* monoclinic Na$_2$BiScS$_4$ (space group P2/m): r²SCAN magnitude of the Sc quadrupole coupling constant 3.82 MHz, Sc NQR frequency ν$_{NQR}$ (highest line) 0.806 MHz
* monoclinic Sr$_2$LaMoO$_6$ (space group P2$_1$/c): r2SCAN+U magnitude of the La quadrupole coupling constant 44.0 MHz, La NQR frequency ν$_{NQR}$ (highest line) 9.12 MHz, molybdenum electric field gradient (V$_{zz}$) 7.47 ×10²¹ V/m², molybdenum electric field gradient (EFG) asymmetry parameter 0.48, magnitude of the Mo quadrupole coupling constant 3.97 MHz, Mo NQR frequency ν$_{NQR}$ (highest line) 1.14 MHz
* Sc2HfAl9 (space group P4/mmm): r²SCAN magnitude of the Hf quadrupole coupling constant 336 MHz, Hf NQR frequency ν$_{NQR}$ (highest line) 71.9 MHz
* tetragonal LiEuCo$_4$P$_4$ (space group P4/mmm): r²SCAN magnitude of the Eu quadrupole coupling constant 87.4 MHz, Eu NQR frequency ν$_{NQR}$ (highest line) 26.2 MHz, cobalt electric field gradient (V$_{zz}$) 1.64 ×10²¹ V/m², cobalt electric field gradient (EFG) asymmetry parameter 0.95, magnitude of the Co quadrupole coupling constant 16.6 MHz, Co NQR frequency ν$_{NQR}$ (highest line) 3.22 MHz
* trigonal RbAgZrCl$_6$ (space group P$\bar{3}$1c): r2SCAN+rVV10 magnitude of the Cl quadrupole coupling constant 10.2 MHz, Cl NQR frequency ν$_{NQR}$ (highest line) 5.38 MHz
* C10H11BrO (space group P21): r2SCAN+rVV10 magnitude of the Br quadrupole coupling constant 506 MHz, Br NQR frequency ν$_{NQR}$ (highest line) 253 MHz
* CeHCl2 (space group P63/mmc): r2SCAN+rVV10 magnitude of the Cl quadrupole coupling constant 0.495 MHz, Cl NQR frequency ν$_{NQR}$ (highest line) 0.248 MHz
* tetragonal SrZnAs$_2$ (space group I4/mmm): r²SCAN magnitude of the Zn quadrupole coupling constant 2.89 MHz, Zn NQR frequency ν$_{NQR}$ (highest line) 0.866 MHz
* tetragonal LaMnGe$_3$ (space group I4mm): r²SCAN magnitude of the Mn quadrupole coupling constant 9.53 MHz, Mn NQR frequency ν$_{NQR}$ (highest line) 2.75 MHz
* orthorhombic Ta$_2$MnB$_2$ (space group Immm): r²SCAN magnitude of the Mn quadrupole coupling constant 24.6 MHz, Mn NQR frequency ν$_{NQR}$ (highest line) 7.20 MHz, boron electric field gradient (V$_{zz}$) -0.36 ×10²¹ V/m², boron electric field gradient (EFG) asymmetry parameter 0.55, magnitude of the B quadrupole coupling constant 0.349 MHz, B NQR frequency ν$_{NQR}$ (highest line) 0.183 MHz
* LiMg2ScSe4 (space group P2/m): r²SCAN magnitude of the Sc quadrupole coupling constant 8.21 MHz, Sc NQR frequency ν$_{NQR}$ (highest line) 1.76 MHz
* tetragonal Fe$_2$PdPt$_4$Cu (space group P4mm): r²SCAN magnitude of the Cu quadrupole coupling constant 3.43 MHz, Cu NQR frequency ν$_{NQR}$ (highest line) 1.72 MHz
* orthorhombic Ir$_2$In$_2$Ga (space group Ibam): r²SCAN magnitude of the Ga quadrupole coupling constant 52.0 MHz, Ga NQR frequency ν$_{NQR}$ (highest line) 28.7 MHz
* zeolite Li-A(BW) (LiAlSiO$_4$·H$_2$O): r²SCAN magnitude of the Al quadrupole coupling constant 2.54 MHz, Al NQR frequency ν$_{NQR}$ (highest line) 0.742 MHz, silicon electric field gradient (V$_{zz}$) -0.68 ×10²¹ V/m², silicon electric field gradient (EFG) asymmetry parameter 0.45
* tetragonal La$_3$Mg$_2$In (space group P4/mmm): r²SCAN magnitude of the In quadrupole coupling constant 151 MHz, In NQR frequency ν$_{NQR}$ (highest line) 25.2 MHz
* tetragonal CoPaON (space group P4/mmm): r²SCAN magnitude of the O quadrupole coupling constant 3.21 MHz, O NQR frequency ν$_{NQR}$ (highest line) 0.962 MHz, nitrogen electric field gradient (V$_{zz}$) 4.94 ×10²¹ V/m², nitrogen electric field gradient (EFG) asymmetry parameter 0.00, magnitude of the N quadrupole coupling constant 2.44 MHz, N NQR frequency ν$_{NQR}$ (highest line) 1.83 MHz
* orthorhombic Ba$_2$BiAs (space group Cmcm): r2SCAN+rVV10 magnitude of the Bi quadrupole coupling constant 1202 MHz, Bi NQR frequency ν$_{NQR}$ (highest line) 200 MHz, arsenic electric field gradient (V$_{zz}$) 25.8 ×10²¹ V/m², arsenic electric field gradient (EFG) asymmetry parameter 0.06, magnitude of the As quadrupole coupling constant 194 MHz, As NQR frequency ν$_{NQR}$ (highest line) 97.0 MHz
* trigonal CaBiPuO$_6$ (space group P$\bar{3}$1c): r2SCAN+U magnitude of the Bi quadrupole coupling constant 58.0 MHz, Bi NQR frequency ν$_{NQR}$ (highest line) 9.67 MHz, oxygen electric field gradient (V$_{zz}$) -4.50 ×10²¹ V/m², oxygen electric field gradient (EFG) asymmetry parameter 0.95, magnitude of the O quadrupole coupling constant 2.79 MHz, O NQR frequency ν$_{NQR}$ (highest line) 0.744 MHz
* TaPd9Zn2 (space group P4/mmm): r²SCAN magnitude of the Zn quadrupole coupling constant 1.54 MHz, Zn NQR frequency ν$_{NQR}$ (highest line) 0.461 MHz
* orthorhombic CaPdBi$_2$ (space group Cmcm): r2SCAN+rVV10 magnitude of the Pd quadrupole coupling constant 17.3 MHz, Pd NQR frequency ν$_{NQR}$ (highest line) 5.05 MHz, bismuth electric field gradient (V$_{zz}$) 35.1 ×10²¹ V/m², bismuth electric field gradient (EFG) asymmetry parameter 0.20, magnitude of the Bi quadrupole coupling constant 358 MHz, Bi NQR frequency ν$_{NQR}$ (highest line) 59.5 MHz
* orthorhombic BaSbO$_2$I (space group Cmcm): r2SCAN+rVV10 magnitude of the Sb quadrupole coupling constant 342 MHz, Sb NQR frequency ν$_{NQR}$ (highest line) 101 MHz, oxygen electric field gradient (V$_{zz}$) 6.62 ×10²¹ V/m², oxygen electric field gradient (EFG) asymmetry parameter 0.67, magnitude of the O quadrupole coupling constant 4.10 MHz, O NQR frequency ν$_{NQR}$ (highest line) 1.14 MHz
* monoclinic CaLaGa$_3$O$_7$ (space group P2$_1$): r²SCAN magnitude of the La quadrupole coupling constant 79.8 MHz, La NQR frequency ν$_{NQR}$ (highest line) 16.4 MHz
* monoclinic KMnInBr$_4$ (space group P2$_1$/m): r2SCAN+U+rVV10 magnitude of the Mn quadrupole coupling constant 12.1 MHz, Mn NQR frequency ν$_{NQR}$ (highest line) 3.51 MHz, indium electric field gradient (V$_{zz}$) -1.70 ×10²¹ V/m², indium electric field gradient (EFG) asymmetry parameter 0.88, magnitude of the In quadrupole coupling constant 31.7 MHz, In NQR frequency ν$_{NQR}$ (highest line) 4.94 MHz
* trigonal NaBaIrF$_6$ (space group P312): r²SCAN magnitude of the Ba quadrupole coupling constant 40.7 MHz, Ba NQR frequency ν$_{NQR}$ (highest line) 20.4 MHz, fluorine electric field gradient (V$_{zz}$) 14.3 ×10²¹ V/m², fluorine electric field gradient (EFG) asymmetry parameter 0.09